Computed values

At the one-shot HSE06 on r2SCAN+rVV10 orbitals and geometries level, a free-standing HfO₂ slab (parent phase: monoclinic P21/c, orientation: (001), cation layers: 6) (p(2×1), clean surfaces, 1 Y on Hf sites plus 1 H interstitial per 53 Å², dopants in the central layers) (remark: not checked against measurements; the k-mesh can miss a band edge) shows an IP (surface with the higher vacuum level) of 8.17 eV, an ionisation potential referenced to the lower of the two faces' vacuum levels of 7.89 eV, an electron affinity (E_vac − E_C), higher-E_vac face of 2.99 eV, an electron affinity (E_vac − E_C), lower-E_vac surface of 2.72 eV and a computed band gap (counting any surface states) of 5.17 eV.